Simulation summary

crystal & space group & method & bulk modulus [GPa] & measured \\
\hline
V$_6$PtAu & Pm$\bar{3}$ & r2SCAN & 183 & - \\
AlCr$_2$VO$_6$ & R3 & r2SCAN+U & 236 & - \\
Ba$_7$Pd$_4$Au & Cm & r2SCAN & 24 & - \\
CuMg$_3$Sn$_2$S$_8$ & Imm2 & r2SCAN & 70 & - \\
Ti$_{10}$GaSb$_5$ & I422 & r2SCAN & 125 & - \\
Ti$_3$NiRh$_2$ & P4/mmm & r2SCAN & 195 & - \\
RbMg(CO$_3$)F & P$\bar{6}$2m & r2SCAN & 71 & - \\
cubic Laves phase TiCr$_2$ & - & r2SCAN & 213 & TiCr2 (C14, P63/mmc): bulk modulus = 159 GPa \\
Zr$_6$NbBi$_2$ & P$\bar{6}$2m & r2SCAN & 101 & - \\
La$_2$ZrIrAs$_2$O$_2$ & P$\bar{4}$m2 & r2SCAN & 95 & - \\
C$_{24}$H$_{32}$CuN$_4$O$_6$ & P$\bar{1}$ & r2SCAN+rVV10 & 16 & - \\
La3Ag3Bi4 & I-43d & r2SCAN+rVV10 & 66 & - \\
Ba$_8$RhAu$_2$ & C2/m & r2SCAN+rVV10 & 12 & - \\
C$_{10}$H$_{12}$O$_4$N$_2$ & P$\bar{1}$ & r2SCAN+rVV10 & 22 & - \\
NbMoGaC & P$\bar{3}$m1 & r2SCAN & 196 & - \\
La$_3$SnO & Cmmm & r2SCAN+rVV10 & 65 & - \\